Simulation summary

At the rigid-ion Morse (force field) level, CoMgO6Ti2 [#146] (+2.4% [1-100] uniaxial strain) shows a volume of 10.7 Å³/atom. According to DFT-LDA, cubic SrHfO<sub>3</sub> (at a pressure of 9 GPa) has a mean electron effective mass of 0.45 m_e.